AM05 run on Fe-Co-Ni compound Fe5Co2Ni (I4/mmm) finished: electronic density of states near the Fermi level (within about 0.4 eV) = 0.913 states/eV per atom, spin polarization P close to the Fermi level = -56.84 %, largest on-site spin moment = 2.641 μ_B
r2SCAN run on Nb2Ag2SeS5 (Cm) finished: E_f = -0.78 eV/atom
HSEsol run on MoReS4 (Pm), sheet, 1 layer finished: electron affinity (EA) = 4.28 eV
r2SCAN run on Rh-Ni compound Rh4Ni (R-3m) finished: volume = 13.2 Å^3/atom
EAM (force field) run on Ni-Co-Cu compound Ni5Co5Cu (Cm) finished: Voigt–Reuss–Hill shear modulus = 73.54 GPa, E_Hill = 193.6 GPa, maximum phonon frequency at Γ (simulation cell) = 299.2 cm^-1, enthalpy of mixing ΔH_mix from the C2/m end members Ni5Cu6 and Ni5Co6 = 3.042 meV/atom, polycrystalline Poisson's ratio ν (Hill average) = 0.316, isotropic aggregate VP = 5.553 km/s
LDA run on Mg2GaAl2InO8 (Cm) (remark: doubtful: it includes the strain energy of another functional's geometry) finished: E_f = -2.76 eV/atom
PBEsol+D3(BJ) run on Cs2TeI4 (I4/mmm), (101) face, 19.3 Å film (remark: doubtful: it includes the strain energy of another functional's geometry) finished: surface formation energy = 0.15 J/m²
LDA run on Hf3S2Se3Te (Cm) finished: electronic density of states near the Fermi level (within about 0.2 eV) = 0.102 states/eV per atom
LDA run on silicon diarsenide (SiAs2), neutral As-site vacancy (V_As) (site 3 of 4) in a sheet, 48-atom cell finished: net spin magnetization integrated over the cell = 0.999 μ_B, largest on-site spin moment = 0.304 μ_B
r2SCAN run on Y-Pt-In-Al compound Y2Pt4InAl (P-3m1), (10-10) face, 7.7 Å film finished: WF = 3.85 eV
r2SCANh run on 6H-zinc(II) sulfide, Cd substitutional on Zn (Cd_Zn) (site 1 of 3), 1 in 24 finished: calculated largest eigenvalue gap in the neighborhood of the Fermi level = 3.304 eV, calculated gap between the highest occupied and lowest unoccupied levels = 3.304 eV [expt.: undoped ZnS (6H, P63mc): band gap 3.84 eV]
mBEEF run on Y-Ni-Cu compound YNi2Cu4 (I4/mmm), (101) face, 7.6 Å film finished: electronic density of states near the Fermi level (within about 0.2 eV) = 0.593 states/eV per atom
HSE06 run on Ti-Ru compound Ti3Ru (Fm-3m), (110) face, 4.4 Å film (remark: doubtful) finished: WF = 4.17 eV
PET-MAD-S 1.6 (machine-learned potential) run on scandium indium aluminum nitride (ScInAl2N4) (R-3m) finished: E_f = -1.18 eV/atom
r2SCAN run on Pt-Ag compound Pt5Ag3 (C2/m), Li substitutional on Ag (Li_Ag) (site 1 of 2), 1 in 9 finished: electronic density of states near the Fermi level (within about 0.4 eV) = 0.830 states/eV per atom
HSE06 run on Mo3B4 (Immm) finished: electronic density of states near the Fermi level (within about 0.4 eV) = 0.343 states/eV per atom
r2SCAN+rVV10 run on cobalt(III) phosphate (CoPO4) (Pnma), Mg substitutional on Co (Mg_Co), 1 in 8 (remark: not the ground state) finished: net spin magnetization integrated over the cell = 29 μ_B, largest on-site spin moment = 3.095 μ_B
r2SCAN run on SrRuRhP2 (I-4m2), (100) surface, 3.9 Å film finished: average nearest-neighbor distance = 2.425 angstrom, slab thickness between the outermost nuclei = 3.132 angstrom, min. internuclear distance = 2.238 angstrom
PBEsol run on Nb-Ni compound NbNi2 (Fd-3m), Ti substitutional on Nb (Ti_Nb), 1 in 8 finished: electronic density of states near the Fermi level (within about 0.4 eV) = 1.392 states/eV per atom, spin polarization P close to the Fermi level = 2.05 %
PBEsol run on ZnTi4GeC2 (P-6m2), (11-20) face, 6.1 Å film finished: WF = 3.28 eV
BEEF-vdW run on lutetium cobalt hydride (LuCoH3) (Cmcm), (100) face, 7.1 Å film finished: electron affinity (EA) = 3.30 eV
LDA run on BaHfSe3 (Cmcm), neutral H interstitial, 30-atom cell, from the pure elements (remark: doubtful: it includes the strain energy of another functional's geometry) finished: formation energy E_f = 0.55 eV
r2SCAN run on Sc-Hf-Zr compound ScHfZr6 (P-6m2) finished: a-axis lattice constant = 6.497 angstrom, lattice parameter c = 5.119 angstrom
r2SCAN+rVV10 run on K3ScCl6 (R-3), Pb substituting for Sc, 1 in 4 finished: substitutional energy = 6.26 eV